Calculated properties

compound & space group & case & functional & remark & result \\
\hline
AlN & - & aluminum-site titanium adjacent to aluminum-site zinc (TiAl–ZnAl), charge +1, spin 1/2, about Cs symmetry, nucleus: N with 4 Al at 1.89 to 1.90 Å, 2.93 Å from the atom with the most spin & HSE06 & - & ¹⁴N A-tensor eigenvalue of smallest magnitude 0.03 MHz; intermediate-magnitude principal value of the ¹⁴N hyperfine tensor 0.07 MHz; A(¹⁴N) principal value (largest in magnitude) 8.27 MHz; core-polarization correction to the ¹⁴N Fermi-contact hyperfine coupling -2.62 MHz \\
amorphous SnO2 & - & one H2O molecule, at one cell's lowest site, centred 1.99 Å from the nearest atom of the undisturbed glass, closest contact H to O 1.45 Å & r2SCAN on r2SCAN+rVV10 geometries & not checked against measurements; a learned potential made the glass; for the intact gas, which may also react with the glass & incorporation energy relative to the isolated gas species (negative if bound) 0.25 eV \\
Al$_7$GaN$_8$ & Cm & nitrogen-site bromine (BrN), ordered alloy, 4b site with 3 Al and 1 Ga nearest neighbors at an average distance of 1.90 Å & HSE06 & a lower state may be missing & highest thermodynamically stable charge state 2 e; lowest charge state that is stable 0.00 e \\
loss of neutral Cr(OAc)$_2$ from Cr(OAc)$_3$⁺ in the gas phase, leaving rearranged OAc⁺ & - & - & ωB97M-V//ωB97X-D3(BJ) & not checked against measurements & energy change on dissociation at 0 K 2.24 eV \\
m-ZrO$_2$ & - & zirconium-site germanium adjacent to zirconium-site germanium (GeZr–GeZr), charge +1, spin 1/2, about Ci symmetry, nucleus: Zr with 7 O at 2.03 to 2.44 Å, 3.92 Å from the atom with the most spin, mean of 2 alike & HSE06 & - & quadrupole interaction constant eQV_zz/h for zirconium-91 -39.1 MHz; asymmetry parameter of the electric-field-gradient (EFG) tensor 0.14; net spin within the atom's Voronoi cell 0.000 electrons \\
SiO$_2$(101) (α-cristobalite, 4.9 single silanols/nm²) & - & band of the torsion of OH bonded to Si (mixed with the bend of OH bonded to In; one mode per cell) at the reacting site before the step In-O-H* + HfCl4 → In-O-HfCl3* + HCl (earlier: InMe3 binds at O-H and loses Me as CH4, then H2O replaces the grafted group's Me with OH, releasing CH4 (twice)), in-plane cell area of 1.6 nm² & rev-vdW-DF2 & such values missed their lab check in r2SCAN+rVV10; less sure, as it couples to atoms that were held & harmonic frequency ω 737 cm^-1 \\
a-GaZnO (Ga:Zn = 1:2) & - & O atom (bonded to 3 Ga; 2.34 Å from the defect) at an O vacancy holding one H (charge +1; as H on metal; the missing O was bonded to 2 Ga and 1 Zn; nearest metals Ga at 2.1 Å, Zn at 2.3 Å, Ga at 2.4 Å, Ga at 3.0 Å and Zn at 3.2 Å) & HSE06 on r2SCAN geometries & such values missed their lab check; a learned potential made the glass; includes a lasting rearrangement of the glass & ¹⁷O NMR quadrupolar coupling parameter C_Q 5.74 MHz \\
BP & F$\bar{4}$3m & interstitial Na at the coherent twin boundary on (111), rotation twin, charge state +1, relative to its most stable bulk site on the lower-energy side of the polar boundary & r2SCAN (VASP) & not checked against measurements; uncertain by about 0.005 eV from the potential step across the fault & E$_{site}$ (4.9 Å from the fault midplane toward the cation face, neighbors: 4 B) 0.047 eV; relative energy of the site coordinated by 4 P and 6 B atoms, 7.5 Å from the fault centre towards the anion-terminated face 0.917 eV \\
Ge-O bond-breaking reaction in wet etching of Ge silicate by aqueous HCl (cluster model GeF$_3$-OSi(OH)$_3$) & - & associative route in 1 M pre-associated etchant with 3 extra explicit solvent waters & B3LYP-D4/C-PCM & this method missed its lab check & ΔG(lower → upper point) at T = 25 °C using the barrier-determining pair from ωB97M-V 23.1 kJ/mol \\
Si$_{0.5}$Ge$_{0.5}$(100) dimer row with OH on Si and H on Ge in every dimer, alternating side to side & - & band of the bend of OH bonded to Si (mixed with the Si-O stretch of OH bonded to Si; motion of the slab's own bonds; one mode per cell) at the reacting site before the step O-H* + MoO2Cl2 → O-MoO2Cl* + HCl, in-plane cell area of 1.2 nm² & r2SCAN+rVV10 & one random arrangement of the alloy & harmonic frequency ω 886 cm^-1 \\
amorphous-phase Zr$_2$Al$_2$O$_7$ & - & reaction Al-O + H2 → Al-H + H-O of one molecule with one Al-O bond, product end of the path, representative 1.73 Å Al–O bond, Al with 4 O, departing O with 2 Al and 1 Zr at 117° and 130° to the bond & r2SCAN+rVV10 & a learned potential made the glass; the attacked bond doesn't fully break & distance between the attacked Al and the leaving O 1.88 Å; r(Al_attacked–H_mol) for the molecule's attacking atom 1.65 Å; distance of the transferred hydrogen from the incoming molecule's attacking hydrogen 3.35 Å; d(O_leaving–H_transferred) 0.98 Å \\
GaMe3 adsorbed on bare rutile GeO2(110) & - & coverage 0.93 per nm², reacted: split into GaC2H6 (on O) and CH3 (on Ge), 1 Ga-C bond opened & RPBE-D3//r2SCAN+rVV10 & not checked against measurements; depends on the slab's thickness; other products may be lower & reactive adsorption energy from the gas (negative if exothermic) -2.40 eV \\
ZrN & Fm-3m & free-standing 3.04 nm thick (111) film, 23 atomic layers, both faces Zr-terminated & RPBE on rescaled r2SCAN geometries & this method missed its lab check on elements' work functions & electron work function 4.14 eV \\
wet-chemical oxidation of the Si-Si bond in the silicon model cluster SiH$_3$-SiH$_3$ by aqueous HO$_2$⁻ & - & 1 further explicit water, etchant at 1 mol/L, an alternative to the lowest path found, multistep oxidation & PBE0-D3(BJ)/SMD//B3LYP-D4 & this method missed its lab check; with so few waters the barrier may be far off & Gibbs free energy barrier at 25 °C (largest rise from the reactants or any preceding minimum) 35.1 kJ/mol \\
Langmuir–Hinshelwood step Si$_2$H$_6$* + Cl* → SiH$_3$SiH$_2$* + HCl* on Cl-precovered (8.7 Cl per nm²), Si-terminated NiSi$_2$(111) & - & in-plane cell area 1.15 nm² & RPBE//rev-vdW-DF2 & not checked against measurements; the surface itself rearranges; the layer rearranges into a higher form than its reference, and a lower one may exist & ΔE of reaction with adsorbates at infinite separation 0.96 eV \\
aqueous BF$_2$-OSi(OH)$_3$ + H2O reaction with H$_3$PO$_4$ assistance (B-O cleavage, borosilicate glass cluster model) & - & associative pathway, 3 additional explicit waters, etchant concentration 1 mol/L & PBE0-D3(BJ)/SMD//B3LYP-D4 & this method missed its lab check; a deeper minimum may come first, from which it would be higher & Gibbs free energy barrier at 25 °C (largest rise from the reactants or any preceding minimum) 47.8 kJ/mol; common logarithm of the transition-state theory (TST) rate per bond per second in 1 molar etchant at 25 °C 4.4 \\